Simulation summary

Be3ZnSi4C4S4, sheet by PBE => mean distance to the closest neighbouring atom 1.910 Å, vertical distance between the top and bottom atoms 3.298 Å, cell parameter a 6.600 Å, mean nearest-neighbour (NN) distance of beryllium for a coordination number of 3 1.866 Å, mean nearest-neighbour (NN) distance of zinc for a coordination number of 3 2.061 Å
ZrO2, (100) film, roughly 8 Å in thickness, outermost O sites occupied by Se by PBEsol => mean distance to the closest neighbouring atom 2.334 Å, vertical distance between the top and bottom atoms 7.781 Å, nearest-neighbour distance from a substitution site to the rest of the slab 2.884 Å
orthorhombic W2CoB2 (Immm), (100) surface plane, d_slab = 9.5 Å by PBEsol => mean distance to the closest neighbouring atom 2.048 Å, extent of the slab's atomic coordinates along the surface normal 7.886 Å, separation of the closest pair of atoms 1.755 Å
tetrataenite (NiFe), (110) surface plane, d_slab = 5.3 Å by PBEsol => mean distance to the closest neighbouring atom 2.442 Å, extent of the slab's atomic coordinates along the surface normal 3.458 Å, separation of the closest pair of atoms 2.431 Å